Computed values

When triclinic In₂MgSeSTe₂ (space group P1) is calculated with r2SCAN+D4 (remark: doubtful: it includes the strain energy of another functional's geometry), the mixing energy relative to MgIn₂Se₂Te₂ and MgIn₂S₂Te₂ in the C2 structure is 0.352 meV atom⁻¹.